{"compound": "Ge(111):H with one H per top Ge", "system": "etch step (*Ge)3GeBr + Br(g) → (*Ge)2GeBr2 + *Ge• (Br• breaking the Ge-Ge back bond), lateral cell area of 1.25 nm²", "method": "RPBE//r2SCAN+rVV10", "remark": "r2SCAN+rVV10 missed its lab check on barriers; a barrierless path may exist; its electronic state is in doubt; semilocal DFT tends to lower or remove radicals' barriers; the products lie above the transition state; the saddle covers only part of the step; the saddle may be that of another motion", "barrier height measured from the initial state of the reaction path [eV]": 0.16, "largest cumulative energy rise between any state and a later one on the reaction pathway [eV]": 0.46}